Computed values

Crystal & Symmetry & Functional & Result \\
\hline
In$_{2}$Sc$_{6}$CN & P4/mmm & GGA-PBEsol & elastic constant C33 234.0 GPa; elastic constant C44 86.48 GPa; Poisson's ratio (Hill average) 0.182; longitudinal speed of sound in a polycrystal 6.820 km/s; transverse speed of sound in a polycrystal 4.253 km/s; elastic Debye temperature 534.7 K \\
tetragonal CHN & - & r2SCAN+D4 & calculated band gap 6.99 eV \\
ZnN$_{4}$H$_{8}$Cl$_{2}$ & C2/m & DD-r2SCANH & calculated smallest direct gap 8.281 eV; median energy of the optical transitions 13.91 eV \\
PdAuAgSn2 & P3m1 & HSE & volume 20.7 Å³ per atom \\